Calculated properties

compound & system & functional & remark & C 1s core-level shift (CLS) vs. gas-phase Zr(NMe2)4 C bonded to 3 H and N, mean of 8 alike atoms [eV] \\
\hline
(101) surface of α-cristobalite SiO$_{2}$ with a single-silanol density of 4.9 nm⁻² & C atom (in C6H17N3Zr; bonded to 3 H and N; one of 5 alike) of the adsorbed product of the step O-Zr(NMe2)3* + O → O-Zr(NMe2)2(NMeCH2)* + OH (earlier: Zr(NMe2)4 binds at O-H and loses NMe2 as HNMe2), coverage 0.61 per nm² & PBEsol ΔSCF on r2SCAN+rVV10 geometries & not checked against measurements; the product may have lower forms & -0.19 \\